formula; symmetry; case; theory; K0 [GPa]
DyB₃O₆ (dysprosium metaborate); P1; -; r2SCAN+rVV10; 63
Co₂MnCrO₆(OH)₂; P1; -; DFT-r2SCAN; 224
LaZrGe; I4/mmm; no spin; DFT-r2SCAN; 66
BeMnGeTe₄; I4̄; -; r2SCAN+rVV10; 34